| Formula | Space group | System | Functional | Remark | Result |
|---|---|---|---|---|---|
| monoclinic OsRb₂F₂Cl₄ | #12 | - | r2SCAN+D3(BJ) | - | maximum spin magnetic moment on a single atom 1.130 μB |
| monoclinic In₄AlNAs₃Sb | #8 | - | PBEsol | - | cell volume per atom 25 Å³/atom |
| ZnPt₆La₂ | - | (0001)-oriented film, slab thickness of about 12 Å, indexed in the ordered cell, Pt atoms nearest the surface replaced with Pd | HSE06 | - | theoretical band gap E_g 0.0 eV |
| tetragonal GaCa₅ | #123 | (110) slab, film thickness 10.6 Å | r2SCAN | doubtful: it includes the strain energy of another functional's geometry | surface energy per unit area 0.5 J/m² |